Formula, Space group, System, Functional, Remark, Result
Ag2Al7La2Sr, No. 12, "neutral H interstitial defect, 36-site supercell, all Δμ = 0 relative to the elemental phases", hybrid DFT (HSE06), doubtful: it includes the strain energy of another functional's geometry, ΔE_f 0.07 eV
Hf2MgPd9, No. 123, "neutral Mg-on-Hf antisite, 24-site supercell", r²SCAN+SOC, -, N(E) within ~0.4 eV of E_F 0.647 states/eV per atom
CoI3, No. 12, "neutral vacant I site (site 1 of 2), 32-site supercell", DD-r²SCANH, -, net spin magnetization integrated over the cell 3 Bohr magnetons
Hf2Pt2S3Se5, P3m1, "Zr substituting for Hf (site 2 of 2), 1 in 8", r²SCAN+D3(BJ), -, a 3.676 angstrom; c lattice constant 23.00 angstrom; mean dopant-site bond length (CN = 6) 2.620 angstrom; change in average atomic volume -0.028 %
AlInPSb, No. 11, "neutral vacant Al site, 32-site supercell", HSEsol, -, N(E) within ~0.4 eV of E_F 0.275 states/eV per atom
Bi2Sb2Te3, No. 166, "As on the Bi site, substituted fraction x = 1/8", SCAN, doubtful: it includes the strain energy of another functional's geometry, energy of substitution 0.16 eV
MgPbSe3Sn (11-20) surface, No. 156, 8.3 Å thick, WC, doubtful: it includes the strain energy of another functional's geometry, γ_surf 0.38 J/m2
AgIr2Zn9, No. 123, "Cd on the Zn site (site 1 of 4), substituted fraction x = 1/36", DFT (r2SCAN), -, energy of substitution 0.25 eV
CCrMoSi2Y2 (010) surface, No. 8, 5.6 Å thick, DFT-PBEsol, -, magnetic moment 0.05 μB per atom
IrNiZr, No. 11, -, PET-OMat-S (machine-learned potential), -, volume 16.1 Å^3/atom
AsNiTi2, No. 11, -, r²SCAN+rVV10, -, N(E) within ~0.2 eV of E_F 0.721 states/eV per atom
HfZrTiS6, Cm, "sheet, 1 layer", rVV10, -, energy of cleavage 0.38 J/m2
Ca2CuGe2, C2/m, "(010) surface, 4.3 Å film", DFT-PBEsol, -, N(E) within ~0.2 eV of E_F 0.724 states/eV per atom
AgSn5, Cmmm, "(100) surface, 7.5 Å film", DFT (r2SCAN), -, γ_surf 0.34 J/m2
CuFe5Ni6 (010) surface, No. 65, 5.3 Å thick, DFT-PBEsol, -, N(E) within ~0.2 eV of E_F 1.053 states/eV per atom; spin polarization near the Fermi level -64.84 %; highest spin moment of any atom 3.023 Bohr magnetons
Ag2Cl3Na (100) surface, No. 139, 7.8 Å thick, MS1, -, calculated band gap E_g 2.11 eV
TlTaF6, R-3m, "(11-20) surface, 7.8 Å film", DFT-PBEsol, -, ionization potential (IP) 8.87 eV
BiMg8 (100) surface, No. 139, 14.6 Å thick, DFT (LDA), -, WF 3.57 eV
Al2Ga3In3P8, No. 81, "neutral Ga-on-In antisite (site 2 of 2), 32-site supercell", DFT-PBEsol, -, calculated maximum bandgap in the neighbourhood of the Fermi energy 1.449 eV; calculated ε(lowest unoccupied) − ε(highest occupied) 1.449 eV
Ga8AsSb7, Amm2, "neutral Ga interstitial, 32-atom cell, from the pure elements", r²SCAN+rVV10, doubtful, ΔE_f 2.10 eV
HNa (001) surface, No. 225, 11.9 Å thick, PET-OMAD-S (machine-learned potential), -, γ_surf 0.22 J/m2
Pt4RhTa5, No. 123, "neutral vacant Pt site (site 2 of 2), 40-site supercell", DFT (r2SCAN), -, N(E) within ~0.4 eV of E_F 0.632 states/eV per atom
Al3CuGa2Y3 (10-10) surface, No. 189, 12.0 Å thick, vdW-DF2, -, N(E) within ~0.2 eV of E_F 0.487 states/eV per atom
MnMoV2, No. 123, "Cu on the Mn site, substituted fraction x = 1/8", DFT (r2SCAN), -, N(E) within ~0.4 eV of E_F 0.658 states/eV per atom
Ta2Mo2Si2BC5, P3m1, far pair, MS1, -, N(E) within ~0.4 eV of E_F 0.451 states/eV per atom
AsGaInSb, No. 1, "neutral vacant As site (next to 3 Ga and 1 In), 32-site supercell", DFT (r2SCAN), -, largest host-atom relaxation distance 2.646 angstrom
Lu5ScSiZn5, No. 35, -, DFT (r2SCAN), -, formation energy from the elements -0.43 eV/atom
Mg5Se3STe, Cm, -, DFT-PBEsol, -, volume 20.8 Å^3/atom
Zr8Se3S, Imm2, -, GFN1-xTB (tight binding), doubtful: it includes the strain energy of another functional's geometry, formation energy referenced to the P63/mmc phases of Zr2S and Zr2Se -8.286 meV per atom
NTiZr2, No. 71, "neutral H interstitial defect, 36-site supercell, all Δμ = 0 relative to the elemental phases", DFT-PBEsol, -, ΔE_f -0.89 eV
AuSbSe3Sr (010) surface, No. 11, 4.0 Å thick, DFT (r2SCAN), doubtful, N(E) within ~0.2 eV of E_F 0.187 states/eV per atom
B8Ru6Ta7, No. 175, "C on the B site (6-fold site), substituted fraction x = 1/16", DFT-PBEsol, -, N(E) within ~0.4 eV of E_F 0.408 states/eV per atom